Within CCSD(T)//PBE0-D3(BJ), the gas-phase reaction SeH2 + H2O → SeH(OH) + H2 (remark: not checked against measurements; the barrier from the reactants' complex may be much higher) is found to have an activation enthalpy at 298 K (one step, from separated reactants) of 379.0 kJ/mol.
Within CCSD(T)//ωB97M-V, the gas-phase reaction BiBr3 + H2O → BiBr2(OH) + HBr (remark: not checked against measurements; the saddle lies below the separated products; the barrier from the reactants' complex may be much higher) is found to have an activation enthalpy at 298 K (one step, from separated reactants) of 56.7 kJ/mol.
the gas-phase reaction GeMe3(OtBu) → GeMe3(OH) + Me2C=CH2 was studied in ωB97M(2)//PBE0-D3(BJ) (remark: not checked against measurements), where its activation enthalpy at 298 K (one step) equals 246.4 kJ/mol.
Within CCSD(T)//PBE0-D3(BJ), the gas-phase reaction AsH2(OtBu) → AsH2(OH) + Me2C=CH2 (remark: not checked against measurements) is found to have an activation enthalpy at 298 K (one step) of 238.2 kJ/mol.
the gas-phase protolysis CoCp(CO)2 + HCOOH → Co(HCOO)(CO)2 + CpH was studied in r2SCAN-D4//ωB97X-D3(BJ) (remark: the same calculation in ωB97M-V missed its lab check on activation energies), where its activation enthalpy at 298 K (from separated reactants, singlet path) equals 136.0 kJ/mol.
gas-phase CH3CH2I activation by Ni(CO)3 through oxidative addition to yield Ni(C2H5)I(CO)3 was studied in PW6B95-D3(BJ)//ωB97X-D3(BJ) (remark: the same calculation in ωB97M-V missed its lab check on activation energies; backside and radical paths weren't searched), where its activation enthalpy at 298 K (from separated reactants, singlet path) equals 92.5 kJ/mol.
Within rev-vdW-DF2//PBE0-D3(BJ), the gas-phase reaction Al(CH3)BrCl → AlCl + CH3Br (remark: the same calculation in ωB97M-V missed its lab check on main-group barriers) is found to have an activation enthalpy at 298 K (one step) of 361.4 kJ/mol.
Within r2SCAN-D4//ωB97X-D3(BJ), the gas-phase reaction Si(CH3)2(N(CH3)2)2 + SiCl(OSiH3)3 → SiCl(CH3)2(N(CH3)2) + Si(OSiH3)3(N(CH3)2) (second reactant: a molecular model of a chloride; surface modeled: silica) (remark: not checked against measurements; part of the path wasn't followed, so the barrier may be higher) is found to have an activation enthalpy at 298 K (from separated reactants, singlet path) of 85.6 kJ/mol.
Within CCSD(T)//PBE0-D3(BJ), the gas-phase reaction InH2(CF3) → InH + CHF3 (remark: not checked against measurements) is found to have an activation enthalpy at 298 K (one step) of 209.2 kJ/mol.
the gas-phase abstraction Ni(EtCp)2 + H → Ni(cyclo[C(CH2CH2)CHCHCHCH])(EtCp) + H2 was studied in r2SCAN-D4//ωB97X-D3(BJ) (remark: the same calculation in ωB97M-V missed its lab check on activation energies; spin-contaminated; part of the path wasn't followed, so the barrier may be higher), where its activation enthalpy at 298 K (from separated reactants, doublet path) equals 10.3 kJ/mol.
the gas-phase reaction ZrEt(OMe)3 → ZrH(OMe)3 + C2H4 was studied in ωB97M-V//PBE0-D3(BJ) (remark: not checked against measurements), where its activation enthalpy at 298 K (one step) equals 135.8 kJ/mol, its Gibbs energy of activation at 298 K and 1 bar (one step) equals 141 kJ/mol, its Gibbs energy of activation at 500 K and 1 bar (one step) equals 143 kJ/mol and its Gibbs energy of activation at 700 K and 1 bar (one step) equals 146 kJ/mol.
the gas-phase reaction GeH4 + HI → GeH3I + H2 was studied in PBE0-D3(BJ)//ωB97X-D3(BJ) (remark: the same calculation in ωB97M-V missed its lab check on activation energies), where its activation enthalpy at 298 K (from separated reactants, singlet path) equals 146.5 kJ/mol.